Simulation summary

## (100)-oriented ZrNbC2 surface (I41/amd, #141)
r2SCAN results
surface formation energy: 1.54 J/m²

## (110)-oriented Pu2C3-type Y2C3 surface
r²SCAN+rVV10 results
surface formation energy: 1.33 J/m²

## (201)-oriented Al5As3Se3 surface (Cm, #8)
r²SCAN+rVV10 results
surface formation energy: 0.75 J/m²

## HfWC2 (P63/mmc), (10-12) surface
r2SCAN results
surface formation energy: 2.71 J/m²

## (211)-oriented chalcopyrite InAlAs2 surface (I-42d, #122)
r²SCAN+rVV10 results
surface formation energy: 0.99 J/m²

## (100)-oriented β-GaAlO3 surface
r2SCAN results
surface formation energy: 0.84 J/m²

## CuAl2O4H (R-3m), (0001) surface
r²SCAN+U results
surface formation energy: 0.65 J/m²

## (01-11)-oriented Mo5Ga surface (P-3m1, #164)
r2SCAN results
surface formation energy: 2.71 J/m²

## (20-21)-oriented KGd2H2Se2 surface (P63/mmc, #194)
r2SCAN results
surface formation energy: 0.61 J/m²

## (0001)-oriented LaInTe2 surface (R-3m, #166)
r²SCAN+rVV10 results
surface formation energy: 0.25 J/m²

## Mn3FeZnAl3 (P4mm), (001) surface
r2SCAN results
surface formation energy: 1.66 J/m²

## (01-12)-oriented Co7AlO12 surface (R-3, #148), treated as non-magnetic
r2SCAN results
surface formation energy: 2.50 J/m²

## (211)-oriented ScFeCo surface (Imma, #74)
r2SCAN results
surface formation energy: 2.17 J/m²

## CuVS3 (C2221), (110) surface
r2SCAN results
surface formation energy: 0.05 J/m²

## (001)-oriented CsCu2Sb surface (P4/nmm, #129)
r²SCAN+rVV10 results
surface formation energy: 0.16 J/m²

## (130)-oriented BaAuInS3 surface (Cmcm, #63)
r²SCAN+rVV10 results
surface formation energy: 0.38 J/m²

## (101)-oriented Rb2PbTe2 surface (Ibam, #72)
r2SCAN results
surface formation energy: 0.14 J/m²

## Na3LiBa4Te4F4 (P-42m), (100) surface
r²SCAN+rVV10 results
surface formation energy: 0.68 J/m²

## BaSrAlTaO6 (F-43m), (110) surface
r2SCAN results
remark: may be polar
surface formation energy: 3.61 J/m²

## (103)-oriented MnCo2 surface (I4/mmm, #139)
r2SCAN results
surface formation energy: 2.40 J/m²

## (0001)-oriented Au4In3Sb3 surface (P3m1, #156), alternative termination
r2SCAN results
surface formation energy: 0.48 J/m²

## (01-12)-oriented TaW2Mo2 surface (R-3m, #166)
r2SCAN results
surface formation energy: 3.53 J/m²

## Co14Al (P42/mnm), (001) surface
r2SCAN results
surface formation energy: 2.17 J/m²

## (11-22)-oriented Cs3LaThSnS6 surface (P6322, #182)
r²SCAN+rVV10 results
surface formation energy: 0.51 J/m²

## (100)-oriented BaSrSiO4 surface (P21/c, #14)
r2SCAN results
surface formation energy: 0.95 J/m²

## (10-10)-oriented Li2PtSi3 surface (P63/mmc, #194)
r2SCAN results
surface formation energy: 1.07 J/m²

## LuHf2ZrN5 (Cmcm), (131) surface
r2SCAN results
surface formation energy: 1.81 J/m²

## Re3Pt4 (P63/m), (0001) surface
r2SCAN results
surface formation energy: 2.32 J/m²

## (11-22)-oriented KWO3 surface (P63/mmc, #194)
r2SCAN results
surface formation energy: 0.92 J/m²

## (011)-oriented Nb3Co2NiSi3 surface (Pnma, #62)
r2SCAN results
surface formation energy: 2.63 J/m²

## Ba3Sc2Te2O12 (P42/mcm), (112) surface
r2SCAN results
surface formation energy: 1.30 J/m²

## Ba2Ga2Se5 (Pbca), (100) surface
r²SCAN+rVV10 results
surface formation energy: 0.51 J/m²